Simulation summary

Calculations on Y3Au4Ga2(0 0 1) surface (space group C2/m, monoclinic) (7.7 Å film) with HSE06 hybrid DFT (remark: doubtful: it includes the strain energy of another functional's geometry) yield a γ_surf of 1.1 J/m². With rigid-ion Morse (force field), we obtain for Ca2Ge3O8(1 1 0) surface (space group C2/m, monoclinic) (15.4 Å film) a γ_surf of 1.3 J/m². With DFT (PBEsol), we obtain for Mn2ZnC(11-20) surface (space group R3m, rhombohedral) (5.6 Å film) a γ_surf of 2.3 J/m². With DFT (PBEsol), we obtain for Au2Zn3(1 0 0) surface (space group Fdd2, orthorhombic) (6.9 Å film) a γ_surf of 0.8 J/m². Calculations on the (001) surface of Hf4TaN4 (space group I4/m) (9.1 Å film) with r2SCAN+SOC yield a γ_surf of 1.8 J/m². With OFR2, we obtain for Sc3Pd2In3(10-10) surface (space group P-62m, hexagonal) (19.2 Å film) (remark: doubtful: it includes the strain energy of another functional's geometry) a γ_surf of 1.5 J/m². Calculations on MgHfIr2(1 1 0) surface (space group Fm-3m, cubic) (11.2 Å film) with r2SCAN meta-GGA yield a γ_surf of 2.3 J/m². With r2SCAN meta-GGA, we obtain for MoSiC2(11-20) surface (space group R3m, rhombohedral) (7.7 Å film) a γ_surf of 2.0 J/m². Calculations on Y2GaSi2(1 0 0) surface (space group Immm, orthorhombic) (4.0 Å film) with SCAN+rVV10 (remark: doubtful: it includes the strain energy of another functional's geometry) yield a γ_surf of 1.4 J/m². With MACE-MPA-0 (machine-learned potential), we obtain for Sr3Al2Sn4(0 1 0) surface (space group C2/m, monoclinic) (9.1 Å film) a γ_surf of 0.6 J/m². Calculations on the (010) surface of CuBiO2 (space group C2/m) (7.2 Å film) with MACE-MPA-0 (machine-learned potential) yield a γ_surf of 0.2 J/m². Calculations on Sc3Cu2Al(1 0 1) surface (space group P4/mmm, tetragonal) (6.1 Å film) with PET-OMat-S (machine-learned potential) yield a γ_surf of 1.4 J/m². With DFT-LDA, we obtain for Cr4SnS8(0 0 1) surface (space group F-43m, cubic) (15.0 Å film) (remark: doubtful: it includes the strain energy of another functional's geometry) a γ_surf of 0.5 J/m². With DFT-LDA, we obtain for Pt2PdIn4(10-11) surface (space group R-3m, rhombohedral) (3.6 Å film) (remark: doubtful: it includes the strain energy of another functional's geometry) a γ_surf of 1.0 J/m². With HSE06 hybrid DFT, we obtain for Ba2Se3(0 0 1) surface (space group P-1, triclinic) (13.0 Å film) a γ_surf of 0.2 J/m². Calculations on Ti2Co3Si(10-10) surface (space group P6_3/mmc, hexagonal) (8.3 Å film) with HISS (remark: doubtful: it includes the strain energy of another functional's geometry) yield a γ_surf of 2.9 J/m².